Computed values

Mg3Se2S(1 0 1) slab (space group Cc) by r²SCAN → surface energy 0.58 J m-2
CuAl3P2Se2 (space group P-4m2), (001) surface by r²SCAN → surface energy 0.34 J m-2
TiPdSi (space group Pnma), (001) surface by r²SCAN → surface energy 2.24 J m-2
MgAl2S4(3 1 1) slab (space group Fd-3m) by r²SCAN → surface energy 0.70 J m-2
ZnSiBi2 (space group I-42d), (110) surface by r²SCAN+rVV10 → surface energy 0.58 J m-2
FeCrO3(0001) slab (space group R-3) by r²SCAN → surface energy 1.07 J m-2
HfCuSi2(1 1 3) slab (space group P4/nmm) by r²SCAN → surface energy 1.73 J m-2
L21 Co2ZnGe(1 1 0) slab by r²SCAN → surface energy 1.48 J m-2
TiGeSi(1 3 0) slab (space group C2/c) by r²SCAN → surface energy 1.52 J m-2
orthorhombic PtSi(0 1 1) slab (space group Pnma) by r²SCAN → surface energy 1.23 J m-2
La3Ta2N6 (space group I4/mmm), (103) surface by r²SCAN → surface energy 1.49 J m-2
monoclinic FeGe(3 1 -1) slab by r²SCAN → surface energy 1.38 J m-2
Mn2NiPtSb2(01-15) slab (space group R3m) by r²SCAN → surface energy 1.19 J m-2
NaCuS2(1 0 1) slab (space group Pnnm) by r²SCAN+rVV10 (remark: may be polar) → surface energy 0.47 J m-2
Ba(C6H4O2N)(NO3) (space group P-1), (1 3 0) slab by r²SCAN+rVV10 → surface energy 0.28 J m-2
FeCo4Ga(01-11) slab (space group P3m1) by r²SCAN → surface energy 2.34 J m-2